Compound & Symmetry & Functional & Remark & Result & measured \\
\hline
Cs$_2$AgF$_4$ & Cmce & DFT-PBE & - & energy of formation -2.10 eV per atom & - \\
iseite (Mn$_2$Mo$_3$O$_8$) & - & HSE06+D3 & D3 may have made this false & calculated band gap 2.55 eV & - \\
antifluorite Be$_2$B & - & vdW-DF-cx & - & isotropic shear modulus 113 GPa; isotropic Young's modulus 268 GPa; isotropic Poisson's ratio 0.186; elastic constant C11 257 GPa; elastic constant C12 84.7 GPa; elastic constant C13 84.7 GPa & shear modulus = 123 GPa (ceramic, ultrasonic velocity) \\
TlAgSe$_2$ & P-31m & HSE06, corrected for spin-orbit coupling & - & energy of formation 0.14 eV per atom & - \\